First-principles data

r²SCAN+rVV10 run on tetragonal Zn₁₅RhTe₁₆ [#121] finished: net magnetization = 0.03 μ_B/atom
r²SCAN+rVV10 run on orthorhombic Sc₂BiTe [#57] finished: net magnetization = 0.00 μ_B/atom